Simulation summary

## SiO$_2$ with incorporated nitrogen on Si(001), Si dangling bond (backed by three Si, a centre of the Pb family) near the interface, 1.0 Å into the Si from interface 1
TASK results
remark: one site in one model; shallow levels aren't counted
stable charge with the Fermi level at the VBM of Si: 0.00 e
stable charge with the Fermi level at the CBM of Si: -1 e